First-principles data

Crystal & Symmetry & System & Functional & Remark & E_surf [J/m2] & experiment \\
\hline
Mo3InSe3(0001) & P63/m & 8.9 Å thick film & DFT-LDA & - & 1.17 & - \\
HgCd2S2Se(11-20) & P3m1 & 8.5 Å thick film & GGA-PBE & - & 0.24 & - \\
B2 CoTi(110) & Pm-3m & 12.7 Å thick film & GGA-PBE & doubtful & 1.83 & - \\
C16 Zr2Ni(101) & I4/mcm & 10.2 Å thick film & PET-OMAD-S (machine-learned potential) & - & 1.81 & - \\
rock-salt ScN(001) & Fm-3m & 15.8 Å thick film & PET-OMAD-S (machine-learned potential) & - & 1.36 & - \\
ordered In0.5Ga0.5N(010) & Pmc21 & 11.8 Å thick film & MACE-MPA-0 (machine-learned potential) & - & 1.32 & - \\
Al2Cu & C2/m & (100) surface, 6.7 Å film & DFT-LDA & - & 1.09 & - \\
Ta3CN2(010) & Cm & 8.9 Å thick film & SevenNet-l3i5 (machine-learned potential) & - & 2.54 & - \\
ordered Mg0.8Cd0.2S(100) & I-4m2 & 4.0 Å thick film & PW91 & doubtful: it includes the strain energy of another functional's geometry & 0.52 & - \\
B1 LaSb(110) & - & 11.4 Å thick film & GGA-PBEsol & - & 1.06 & - \\
Co2Pd(100) & Immm & 6.5 Å thick film & MEAM (force field) & - & 2.20 & - \\
Sr2FeH6(111) & Fm-3m & 4.3 Å thick film & TPSS & doubtful: it includes the strain energy of another functional's geometry & 0.49 & - \\
trigonal Te & P3121 & (0001) surface, 4.0 Å film & r²SCAN & - & 0.39 & - \\
alpha-Zr & P63/mmc & (11-20) surface, 11.1 Å film & r²SCAN & doubtful: it includes the strain energy of another functional's geometry & 1.74 & Zr (α (hcp), P63/mmc): mean surface energy = 1.9 J/m² \\
Ge2N2O(010) & Cmc21 & 5.8 Å thick film & GGA-PBE & doubtful: it includes the strain energy of another functional's geometry & 1.44 & - \\
HfSiC2(11-20) & P3m1 & 8.3 Å thick film & GGA-PBE & - & 1.46 & - \\
B3 AlSb(110) & - & 6.5 Å thick film & GGA-PBEsol & - & 0.66 & - \\
ReRu & R-3m & (11-20) surface, 5.4 Å film & LDA (VWN) & doubtful: it includes the strain energy of another functional's geometry & 3.44 & - \\
SrMg2FeH8(10-10) & P-3m1 & 7.8 Å thick film & GGA-PBEsol & doubtful & 0.64 & - \\
Al2NP(10-10) & R-3m & 4.6 Å thick film & revPBE & doubtful: it includes the strain energy of another functional's geometry & 0.34 & - \\
ordered Zr0.5Ti0.5Si(010) & Pmc21 & 5.2 Å thick film & GGA-PBE & - & 2.25 & - \\
NiCu5(110) & P4/mmm & 5.3 Å thick film & GGA-PBEsol & - & 1.99 & - \\
ordered Hf0.5Ti0.5Si2(010) & Amm2 & 7.2 Å thick film & r²SCAN & doubtful: it includes the strain energy of another functional's geometry & 2.02 & - \\
ordered Mg0.5Zn0.5O(100) & Pmn21 & 8.3 Å thick film & PBE+D3 & doubtful: it includes the strain energy of another functional's geometry & 1.43 & - \\